Compound, Functional, Enthalpy of reaction at 298 K [eV]
reaction MoO2Cl2(g) + 3 SiH4(g) → Mo(s) + SiCl2(g) + 2 SiO(g) + 6 H2(g), CCSD(T) with measured sublimation enthalpies, 1.80